{"formula": "rock-salt SrS", "sg": "Fm-3m", "lab value": "formation enthalpy = -453 kJ/mol", "xc": "DFT (PBEsol)", "heat of formation [eV atom⁻¹]": -2.2}
{"formula": "vacancy-ordered double perovskite cesium hexachlorostannate", "sg": "Fm-3m, cubic", "xc": "SCAN", "remark": "doubtful: it includes the strain energy of another functional's geometry", "heat of formation [eV atom⁻¹]": -1.8}
{"formula": "rhombohedral ordered Mg0.5Zn0.5Se", "sg": "R-3m, rhombohedral", "xc": "DFT (PBE)", "heat of formation [eV atom⁻¹]": -0.9}
{"formula": "tetragonal NbTa2VC4", "sg": "P4/mmm, tetragonal", "xc": "MACE-MPA-0 (machine-learned potential)", "heat of formation [eV atom⁻¹]": -0.6}
{"formula": "ZrGa2Al", "sg": "Fm-3m", "xc": "AM05", "heat of formation [eV atom⁻¹]": -0.1}
{"formula": "trigonal NiCuRu", "sg": "P3m1, trigonal", "xc": "DFT-LDA", "heat of formation [eV atom⁻¹]": 0.2}
{"formula": "trigonal TaNbC", "sg": "P3m1, trigonal", "xc": "r2SCAN meta-GGA", "heat of formation [eV atom⁻¹]": -0.7}
{"formula": "Nb2CSi", "sg": "P-6m2", "xc": "PET-OMAD-S (machine-learned potential)", "heat of formation [eV atom⁻¹]": -0.4}